We ran DFT-r2SCAN on tetragonal Y4SiSe3 (I4/mmm) and found that its density of states within about 0.4 eV of the Fermi level is 0.328 states/eV per atom.

We ran DFT-PBEsol on CoAuCuSn3 (P-3m1) and found that its density of states within about 0.4 eV of the Fermi level is 0.506 states/eV per atom, its shear modulus (Hill average) is 42.62 GPa, its Young's modulus (Hill average) is 113.1 GPa, its elastic constant C11 is 150.1 GPa, its elastic constant C12 is 96.13 GPa and its elastic constant C13 is 76.62 GPa.

We ran DFT-PBEsol on tetragonal Ta3Ru intermetallic (P4/mmm) and found that its density of states within about 0.4 eV of the Fermi level is 0.548 states/eV per atom.

When a V_S (q = 0) center (5-fold site) in cubic Sc6ZrS8 (scandium zirconium sulfide) (Fm-3m) (30-atom supercell) is calculated with HISS, the density of states within about 0.4 eV of the Fermi level is 0.371 states/eV per atom.

We ran DFT-PBEsol on an As_N center (site 2 of 4) in monoclinic Zr7C3N4 (Cm) (substitution level 1/12) and found that its density of states within about 0.4 eV of the Fermi level is 0.261 states/eV per atom.

When monoclinic Ba2SrAu3O6 (barium strontium gold oxide) (C2/m) is calculated with TM, the density of states within about 0.4 eV of the Fermi level is 1.108 states/eV per atom and the energy of mixing from BaAuO2 and SrAuO2 in the R-3m structure is 0.915 meV/atom.

We ran DFT-HSE06 on rhombohedral Rh3Bi2S2 (rhodium bismuth sulfide) (R-3m) and found that its density of states within about 0.4 eV of the Fermi level is 0.472 states/eV per atom.

When a Mn_Ti center in GaTi2N MAX phase (substitution level 1/16) is calculated with HSE12s, the density of states within about 0.4 eV of the Fermi level is 0.283 states/eV per atom, the spin polarisation near the Fermi level is -9.04 %, the net spin moment of the cell is 4.229 μB and the largest spin moment on one atom is 4.127 μB.

When a Se_P (q = 0) center in cubic copper selenophosphate (P-43m) (32-atom supercell) is calculated with OFR2, the density of states within about 0.4 eV of the Fermi level is 0.418 states/eV per atom.

We ran DFT-r2SCAN on a V_Sr (q = 0) center in tetragonal Sr2Zn4AlGe3 (strontium zinc aluminum germanide) (P-4m2) (30-atom supercell) and found that its density of states within about 0.4 eV of the Fermi level is 0.245 states/eV per atom.

When a V_O (q = 0) center (site 1 of 2) in rhombohedral FeZnSn2O6 (iron zinc tin oxide) (R3) (40-atom supercell) is calculated with WC, the density of states within about 0.4 eV of the Fermi level is 0.351 states/eV per atom, the spin polarisation near the Fermi level is -90.48 %, the net spin moment of the cell is 16.09 μB and the largest spin moment on one atom is 3.655 μB.

We ran r²SCAN+SOC on delafossite CoPtO2 and found that its density of states within about 0.4 eV of the Fermi level is 0.162 states/eV per atom.